the aqueous equilibrium [MoO3(H3SiO4)]⁻ + H4SiO4 ⇌ [MoO2(H3SiO4)2(OH)]⁻, ligand, in any protonation state: silicate / LC-ωPBE-D3(BJ)/SMD//B3LYP-D4 with no outer waters (remark: not checked against measurements, and ωB97M-V/SMD's mean absolute error on binding constants is 8.1 log units) / log10 of the equilibrium constant at 25 °C -5.9